r2SCAN+U gives elpasolite Rb2KFeF6 a calculated smallest direct band-gap energy Eg,dir of 4.99 eV.
r2SCAN+U predicts that Mn3Ga2O8 (space group C2/m) has a calculated smallest direct band-gap energy Eg,dir of 1.71 eV.
HSE06 predicts that HgGa4As4S (space group R3m) has a calculated smallest direct band-gap energy Eg,dir of 1.08 eV and a calculated band gap including spin-orbit coupling of 0.97 eV.
HSE06 predicts that Sr4GeI4 (space group No. 12) has a calculated smallest direct band-gap energy Eg,dir of 1.01 eV.